Simulation summary

- orthorhombic MoN (Pnma, No. 62), molybdenum-site zirconium: RPBE on r²SCAN geometries (remark: not checked against measurements; the perfect host can distort, which makes this less sure) defect formation energy of dissolved Zr, chemical potentials fixed by bulk Zr and bulk Mo -1.81 eV
- amorphous HfO<sub>2</sub> with a surface F coverage of 6.7 nm⁻², band of the antisymmetric Hf-F stretch of F bonded to two Hf (one mode per cell), 1.2 nm² surface cell: r²SCAN+rVV10 (remark: such values missed their lab check in r2SCAN+rVV10; one small patch, and a learned potential made the glass) ν̃_harm 390 1/cm